Q: What does r2SCAN give for CoGe₄Ni₂ (R-3m) (lattice fixed to that of PdNi₂Ge₄)?
A: The mean distance to the nearest neighbour is 2.430 Å and the mean distance from the Co site to its 8 nearest neighbours is 2.465 Å.

Task: estimate the PBEsol result for CuSnU (P6₃/mmc) ((0001) in-plane biaxial strain of +3%, no out-of-plane cell relaxation).
Answer: mean distance to the nearest neighbour 2.818 Å, shortest distance from Cu to its first shell of neighbours 2.818 Å and longest distance from Cu to its first shell of neighbours 3.207 Å

Task: estimate the PBEsol result for Li5PTe (P4/mmm) (on the lattice of Li5PSe).
Answer: mean distance to the nearest neighbour 2.549 Å and mean distance from the Te site to its 8 nearest neighbours 2.596 Å

Q: What does r2SCAN give for CsRbMgPb (Ama2) (on the lattice of CsKMgPb)?
A: The mean distance to the nearest neighbour is 3.388 Å and the mean distance from the Rb site to its 15 nearest neighbours is 4.291 Å.

Q: What does r2SCAN give for Sc3Ti3Rh4In6 (Amm2) (on the lattice of Hf3Sc3Rh4In6)?
A: The mean distance to the nearest neighbour is 2.795 Å and the mean distance from the Ti site to its 12 nearest neighbours is 3.030 Å.

Task: estimate the PBEsol result for CdI₂O₂Sr₂ (C2/m) (lattice fixed to that of Sr₂ZnO₂I₂).
Answer: mean distance to the nearest neighbour 2.483 Å and mean distance from the Cd site to its 2 nearest neighbours 2.019 Å

Task: estimate the r2SCAN result for Y2Ni6AlTl3 (C2/m) (+3% biaxial strain in the (100) plane, other dimensions held).
Answer: mean distance to the nearest neighbour 2.566 Å, shortest distance from Tl to its first shell of neighbours 2.605 Å and longest distance from Tl to its first shell of neighbours 2.985 Å

Q: What does r²SCAN+D3(BJ) give for C₆H₆N₂O₂Te (P-1) ((001) in-plane biaxial strain of +2%, no out-of-plane cell relaxation)?
A: The mean distance to the nearest neighbour is 1.184 Å, the shortest distance from O to its first shell of neighbours is 0.990 Å and the longest distance from O to its first shell of neighbours is 1.249 Å.